DFT results

* Ba8In (I4/mmm): r²SCAN nearest neighbours (Ba–In) 3.79 Å, nearest neighbours (Ba–Ba) 4.17 Å
* YAg<sub>2</sub>Al<sub>2</sub> (P4/nmm): r²SCAN mean Bader basin volume (Y) 17.2 Å³, mean Bader basin volume (Ag) 28.4 Å³, mean Bader basin volume (Al) 12.5 Å³